compound, symmetry, theory, enthalpy of mixing ΔH_mix from the Pm end members Cs₃KAu₂P₂ and Cs₃KAu₂As₂ [meV atom⁻¹]
ordered Cs₁.₅K₀.₅AuAs₀.₅P₀.₅, Pm, PBEsol+D3(BJ), 2.414